Simulation summary

single gas-phase pair of neutral P and Y atoms, spin-polarized (unrestricted), lowest state found
functional: scalar-relativistic r2SCAN
number of unpaired electrons (n_α − n_β) at r = 0.5 Å: 2
number of unpaired electrons (n_α − n_β) at r = 0.6 Å: 2
number of unpaired electrons (n_α − n_β) at r = 0.7 Å: 2
number of unpaired electrons (n_α − n_β) at r = 0.8 Å: 2
number of unpaired electrons (n_α − n_β) at r = 0.9 Å: 2
number of unpaired electrons (n_α − n_β) at r = 1 Å: 2

half-monolayer (2×1) phase of O in triply coordinated sites on Mo(110), N atom (bonded to 2 C and Zr; one of 2 alike) of intact adsorbed Zr(NMe2)4, surface coverage 0.89 nm⁻²
functional: r2SCAN on r2SCAN+rVV10 geometries
remark: partly dissociated, with a bond stretched by over 18%; the hole is probably overscreened in this small cell
QTAIM charge of N in the presence of the core hole, including the hole's charge: -1.20 e
adsorbate Bader electron gain in the core-hole state (overstates charge transfer): 0.50

second intermediate in the aqueous cleavage of the Si-O bond of Si(OSiH3)2(OH)-OH (a cluster model of SiO2) by HF with H3O⁺, 3 further explicit waters, etchant at 1 mol/L, its parts already together, associative path; at this point: adduct
functional: B3LYP-D4/C-PCM
Si–O_LG distance (LG: leaving group): 1.655 Å
Si–F distance to the incoming group: 1.695 Å
angle θ between the newly formed bond and the bond to the leaving group (LG): 95 degrees

gaseous GeF3Cl, name: chlorotrifluorogermane
functional: B2GP-PLYP-D3(BJ)//ωB97X-D3(BJ)
vertical IP: 13.39 eV